formula, symmetry, method, thermal expansion coefficient along the c axis at 300 K calculated with r2SCAN [10⁻⁶/K]
CaCd3Ge4P8, P-4, "r2SCAN, quasi-harmonic to first order", -8.3
CMo2Si3Ti3, No. 193, "r2SCAN, quasi-harmonic to first order", 10.3